Calculated properties

| crystal | theory | ΔV on dopant incorporation [Å^3] | residual energy following removal of the dopant impurity [eV] | absolute residual ΔV after dopant removal [Å^3] |
|---|---|---|---|---|
| B for Si in plane 3 (site 1, with 4 Si as neighbours) at a contact of amorphous Ti0.50Si0.50 on Si, sample 23 | r2SCAN | -10.5 | 0.00012 | 0.077 |